Simulation summary

- O dangling bond with two Hf back bonds close to the interface of amorphous HfO2 on monolayer WSe2, 1.5 Å into the amorphous HfO2 from interface 1: HSE06+D3(BJ) (remark: one site in one model; shallow levels aren't counted; a metastable neutral radical may be missing) charge state stable throughout the bandgap of single-layer WSe2 -1 e